{"compound": "Co3InAl2", "space_group": "P4/mmm, no. 123", "method": "r2SCAN-L", "density of states within about 0.2 eV of the Fermi level [states/eV per atom]": 0.489}